| compound | symmetry | case | theory | remark | net magnetization [Bohr magnetons per atom] |
|---|---|---|---|---|---|
| HfTiV2O8 | Pm | +2.4% biaxial strain in the (010) plane, other dimensions held | GGA-PBEsol | - | 0.17 |
| half-Heusler BiPtCe | - | - | GGA-PBE | - | 0.31 |
| Co₃RuSi₄ | R3, #146 | sheared by +4.5% between the [0001] and [1-100] axes | GGA-PBEsol | - | 0.10 |
| AgNi | P-6m2, #187 | - | TPSS | doubtful | 0.14 |
| CrCs₄SbO₅ | Cm, #8 | - | PBE+U | - | 0.27 |
| double perovskite CrWCa₂O₆ | - | - | r²SCAN | - | 0.40 |
| Cr₃WO₈ | Cmmm, #65 | biaxial ε_∥ = -0.8%, (001) plane | GGA-PBEsol | - | 0.66 |
| MoCrN₂ | R-3m, #166 | - | GGA-PBE | not the ground state | 0.68 |
| MnRbAsO₄ | Pnma, #62 | - | r²SCAN | - | 0.00 |
| Ni₄SiGeO₈ | F-43m, #216 | biaxial ε_∥ = -1.5%, (001) plane | GGA-PBE | - | 0.57 |
| AlCoCu | Pmmm, #47 | fixed CuRhAl cell | r²SCAN | - | 0.18 |
| Co₂Ge | Pnma, #62 | biaxial ε_∥ = -1%, (010) plane | GGA-PBE | - | 0.30 |
| NiCo₃LaB | P6/mmm, #191 | - | GGA-PBE | - | 0.35 |
| TaTi₃O₈ | P2/m, #10 | - | LDA | - | 0.04 |
| MoNi | P-6m2, #187 | fixed NiFe cell | r2SCAN+rVV10 | - | 0.00 |
| Ga₈GdLiNa₂ | P6/mmm, #191 | - | PBE+U | - | 0.00 |